Computed values

a-WO<sub>3</sub> (4.1 OH/nm², model of W native oxide) vs. a-SiO<sub>2</sub> (4.1 OH/nm²), initial uptake of RuO4 with no inhibitor, partial pressure of the precursor: 10 Pa by transition-state theory on optB88-vdW//r²SCAN+rVV10 (no better than guessing on published processes) (remark: r2SCAN+rVV10 missed its lab check on sticking probabilities; first steps on ideal surfaces, not a film's selectivity; one patch of a glass that a learned potential made; the limits are for a further step that takes 1 s or no time; the slab has a lower form; this approach missed its lab check on selectivity; uptake on oxidised W may be too low) -> lower bound on log₁₀(r_W,ox/r_SiO<sub>2</sub>) for oxidized W at 150 °C -9.9, lower bound on log₁₀(r_W,ox/r_SiO<sub>2</sub>) for oxidized W at 250 °C -10.2, lower bound on log₁₀(r_W,ox/r_SiO<sub>2</sub>) for oxidized W at 350 °C -10.4, upper limit of the common logarithm of the ratio of the uptake rate on oxidized tungsten to that on SiO<sub>2</sub> at 150 °C 11.0, upper limit of the common logarithm of the ratio of the uptake rate on oxidized tungsten to that on SiO<sub>2</sub> at 250 °C 11.2, upper limit of the common logarithm of the ratio of the uptake rate on oxidized tungsten to that on SiO<sub>2</sub> at 350 °C 11.4